First-principles data

Q: What does vdW-DF-cx give for SrGeN2 [I-42d] (remark: doubtful)?
A: The reciprocal of the direction-averaged inverse hole effective mass is 1.029 m0.